langasite-type Sr3Al3NbSi2O14 / r²SCAN / highest linear electro-optical (Pockels) coefficient: 0.70 pm/V / largest product of the cubed refractive index and the Pockels coefficient: 3.74 pm/V / maximum electro-optic figure of merit n³r/ε (ε along the field): 0.36 pm/V
Cl4 O1 W1 (space group I4) / r2SCAN and r2SCAN+rVV10 / highest linear electro-optical (Pockels) coefficient: 10.8 pm/V / largest product of the cubed refractive index and the Pockels coefficient: 81.8 pm/V / maximum electro-optic figure of merit n³r/ε (ε along the field): 14.9 pm/V
Rb2 Se2 (space group P-62m) / r2SCAN and r2SCAN+rVV10 / highest linear electro-optical (Pockels) coefficient: 0.41 pm/V / largest product of the cubed refractive index and the Pockels coefficient: 2.05 pm/V / maximum electro-optic figure of merit n³r/ε (ε along the field): 0.44 pm/V
Ca3 O7 Ti2 (space group Imm2) / r²SCAN / highest linear electro-optical (Pockels) coefficient: 25.7 pm/V / largest product of the cubed refractive index and the Pockels coefficient: 268 pm/V / maximum electro-optic figure of merit n³r/ε (ε along the field): 4.14 pm/V
Fe1 P4 Si4 (space group P1) / r²SCAN / highest linear electro-optical (Pockels) coefficient: 1.14 pm/V / largest product of the cubed refractive index and the Pockels coefficient: 61.5 pm/V / maximum electro-optic figure of merit n³r/ε (ε along the field): 3.68 pm/V
Pt4 Sb4 Ti1 Zr2 (space group I-42m) / r²SCAN / highest linear electro-optical (Pockels) coefficient: 1.31 pm/V / largest product of the cubed refractive index and the Pockels coefficient: 88.8 pm/V / maximum electro-optic figure of merit n³r/ε (ε along the field): 4.51 pm/V
Ga2 Te5 (space group Cc) / r2SCAN and r2SCAN+rVV10 / highest linear electro-optical (Pockels) coefficient: 11.4 pm/V / largest product of the cubed refractive index and the Pockels coefficient: 439 pm/V / maximum electro-optic figure of merit n³r/ε (ε along the field): 34.0 pm/V
Al4SbAs3 (space group P-43m) / r2SCAN and r2SCAN+rVV10 / highest linear electro-optical (Pockels) coefficient: 1.04 pm/V / largest product of the cubed refractive index and the Pockels coefficient: 27.3 pm/V / maximum electro-optic figure of merit n³r/ε (ε along the field): 2.56 pm/V / index of refraction (n): 2.969
Ga7S10 (space group R32) / r²SCAN / highest linear electro-optical (Pockels) coefficient: 0.65 pm/V / largest product of the cubed refractive index and the Pockels coefficient: 7.71 pm/V / maximum electro-optic figure of merit n³r/ε (ε along the field): 0.99 pm/V
BeGeAsP (space group I212121) / r²SCAN / highest linear electro-optical (Pockels) coefficient: 1.38 pm/V / largest product of the cubed refractive index and the Pockels coefficient: 45.8 pm/V / maximum electro-optic figure of merit n³r/ε (ε along the field): 3.99 pm/V
Ge1 Hg1 Se4 Sr1 (space group Ama2) / r2SCAN and r2SCAN+rVV10 / highest linear electro-optical (Pockels) coefficient: 2.71 pm/V / largest product of the cubed refractive index and the Pockels coefficient: 62.7 pm/V / maximum electro-optic figure of merit n³r/ε (ε along the field): 4.83 pm/V
Se4 Si1 Sr2 (space group Ama2) / r2SCAN and r2SCAN+rVV10 / highest linear electro-optical (Pockels) coefficient: 2.57 pm/V / largest product of the cubed refractive index and the Pockels coefficient: 29.3 pm/V / maximum electro-optic figure of merit n³r/ε (ε along the field): 2.84 pm/V
F1 Ga1 O1 (space group P4_12_12) / r²SCAN / highest linear electro-optical (Pockels) coefficient: 0.13 pm/V / largest product of the cubed refractive index and the Pockels coefficient: 0.64 pm/V / maximum electro-optic figure of merit n³r/ε (ε along the field): 0.08 pm/V
F4 Pt1 (space group Fdd2) / r²SCAN / highest linear electro-optical (Pockels) coefficient: 4.20 pm/V / largest product of the cubed refractive index and the Pockels coefficient: 29.1 pm/V / maximum electro-optic figure of merit n³r/ε (ε along the field): 8.17 pm/V
Ag2 As1 In1 S4 (space group P1) / r²SCAN / highest linear electro-optical (Pockels) coefficient: 14.9 pm/V / largest product of the cubed refractive index and the Pockels coefficient: 426 pm/V / maximum electro-optic figure of merit n³r/ε (ε along the field): 23.9 pm/V
Mo1 S1 Se3 W1 (space group P-6m2) / r2SCAN and r2SCAN+rVV10 / highest linear electro-optical (Pockels) coefficient: 0.31 pm/V / largest product of the cubed refractive index and the Pockels coefficient: 17.9 pm/V / maximum electro-optic figure of merit n³r/ε (ε along the field): 1.19 pm/V
La2Cu2O2TeS (space group P4mm) / r²SCAN / highest linear electro-optical (Pockels) coefficient: 2.96 pm/V / largest product of the cubed refractive index and the Pockels coefficient: 56.2 pm/V / maximum electro-optic figure of merit n³r/ε (ε along the field): 2.49 pm/V
MgZnTe2 (space group Pmn21) / r2SCAN and r2SCAN+rVV10 / highest linear electro-optical (Pockels) coefficient: 3.28 pm/V / largest product of the cubed refractive index and the Pockels coefficient: 51.8 pm/V / maximum electro-optic figure of merit n³r/ε (ε along the field): 5.92 pm/V
K2 O2 Sn1 (space group P2_12_12_1) / r²SCAN / highest linear electro-optical (Pockels) coefficient: 0.70 pm/V / largest product of the cubed refractive index and the Pockels coefficient: 4.70 pm/V / maximum electro-optic figure of merit n³r/ε (ε along the field): 0.73 pm/V
O8 Sn3 Sr2 (space group P6_3mc) / r²SCAN / highest linear electro-optical (Pockels) coefficient: 1.88 pm/V / largest product of the cubed refractive index and the Pockels coefficient: 9.81 pm/V / maximum electro-optic figure of merit n³r/ε (ε along the field): 1.34 pm/V
La3GaO6 (space group Cmc21) / r²SCAN / highest linear electro-optical (Pockels) coefficient: 1.75 pm/V / largest product of the cubed refractive index and the Pockels coefficient: 14.2 pm/V / maximum electro-optic figure of merit n³r/ε (ε along the field): 0.79 pm/V
C3 Sr3 Te1 (space group P-6m2) / r²SCAN / highest linear electro-optical (Pockels) coefficient: 2.54 pm/V / largest product of the cubed refractive index and the Pockels coefficient: 26.5 pm/V / maximum electro-optic figure of merit n³r/ε (ε along the field): 2.03 pm/V
Al3 Ca1 O7 Y1 (space group P2_1) / r²SCAN / highest linear electro-optical (Pockels) coefficient: 1.00 pm/V / largest product of the cubed refractive index and the Pockels coefficient: 5.40 pm/V / maximum electro-optic figure of merit n³r/ε (ε along the field): 0.39 pm/V
BaGeB2S6 (space group P1) / r²SCAN / highest linear electro-optical (Pockels) coefficient: 3.61 pm/V / largest product of the cubed refractive index and the Pockels coefficient: 48.1 pm/V / maximum electro-optic figure of merit n³r/ε (ε along the field): 4.87 pm/V
Cd1 Se4 Zn3 (space group P-4m2) / r2SCAN and r2SCAN+rVV10 / highest linear electro-optical (Pockels) coefficient: 3.19 pm/V / largest product of the cubed refractive index and the Pockels coefficient: 52.3 pm/V / maximum electro-optic figure of merit n³r/ε (ε along the field): 5.46 pm/V
defect chalcopyrite HgIn2Te4 / r2SCAN and r2SCAN+rVV10 / highest linear electro-optical (Pockels) coefficient: 8.78 pm/V / largest product of the cubed refractive index and the Pockels coefficient: 265 pm/V / maximum electro-optic figure of merit n³r/ε (ε along the field): 19.1 pm/V
Ca3Lu4O9 (space group R3) / r²SCAN / highest linear electro-optical (Pockels) coefficient: 1.99 pm/V / largest product of the cubed refractive index and the Pockels coefficient: 14.1 pm/V / maximum electro-optic figure of merit n³r/ε (ε along the field): 0.98 pm/V
ZnBeTe2 (space group I-42d) / r2SCAN and r2SCAN+rVV10 / highest linear electro-optical (Pockels) coefficient: 1.96 pm/V / largest product of the cubed refractive index and the Pockels coefficient: 39.5 pm/V / maximum electro-optic figure of merit n³r/ε (ε along the field): 4.23 pm/V
Be1 C1 N2 (space group I-42d) / r²SCAN / highest linear electro-optical (Pockels) coefficient: 0.82 pm/V / largest product of the cubed refractive index and the Pockels coefficient: 5.77 pm/V / maximum electro-optic figure of merit n³r/ε (ε along the field): 1.07 pm/V
Cu1 In1 Mg1 Te3 (space group Cm) / r2SCAN and r2SCAN+rVV10 / highest linear electro-optical (Pockels) coefficient: 9.17 pm/V / largest product of the cubed refractive index and the Pockels coefficient: 224 pm/V / maximum electro-optic figure of merit n³r/ε (ε along the field): 20.6 pm/V
La6 Mg1 S14 Sn2 (space group P3) / r²SCAN / highest linear electro-optical (Pockels) coefficient: 1.15 pm/V / largest product of the cubed refractive index and the Pockels coefficient: 19.1 pm/V / maximum electro-optic figure of merit n³r/ε (ε along the field): 0.85 pm/V
K1 La1 O12 P4 (space group P2_1) / r²SCAN / highest linear electro-optical (Pockels) coefficient: 1.25 pm/V / largest product of the cubed refractive index and the Pockels coefficient: 5.15 pm/V / maximum electro-optic figure of merit n³r/ε (ε along the field): 0.76 pm/V